Simulation summary

MgCdHgS3 [P3m1]
functional: HSE06@PBE
calculated widest band gap in the vicinity of the Fermi level: 1.710 eV
calculated E_LUMO − E_HOMO: 1.710 eV

Ge1 Si1 Ti1 [C2/c], (0 0 1) facet, 4.3 Å thick layer
functional: PBEsol
electron work function: 4.00 eV

C5 Ti4 W1 [R-3m], Nb_Ti (site 2 of 2), 8.33% Nb doping
functional: PBE
density of states within about 0.4 eV of the Fermi energy: 0.278 states/eV per atom

RbNaHI [P4mm], (110) surface, 9.2 Å film
functional: PBE
surface energy γ: 0.07 J/m2

B2 CaCd
functional: LDA
density of states within about 0.4 eV of the Fermi energy: 0.696 states/eV per atom

body-centered cubic Au, (1 1 1) facet, 13.1 Å thick layer
functional: WC
remark: doubtful: it includes the strain energy of another functional's geometry
surface energy γ: 1.20 J/m2
experimental value: Au (Fm-3m): mean surface energy 1.39 J/m² (at melting point)

Br2 Cr1 Ga1 S2 [Pmm2]
functional: PBEsol
largest single-site spin moment (m_max): 2.699 μ_B

HfNi2Si2 [I4/mmm], (100) surface, 3.8 Å film
functional: PET-OMat-S (machine-learned potential)
surface energy γ: 1.98 J/m2

ordered KCl₀.₅I₀.₅ [R-3m], (11-20) facet, 9.1 Å thick layer
functional: WC
calculated E_gap: 4.04 eV

Bi2 Pt1 [I4/mmm], (1 0 0) facet, 6.8 Å thick layer
functional: PBE
density of states within about 0.2 eV of the Fermi energy: 0.569 states/eV per atom

GeTiO3, Li substituting for Ge in a sheet, 1 in 6
functional: HSE03
remark: doubtful
calculated widest band gap in the vicinity of the Fermi level: 1.415 eV

Ge1 N8 Si2 Sn3 [Pm]
functional: PET-OMAD-S (machine-learned potential)
bulk modulus K: 147 GPa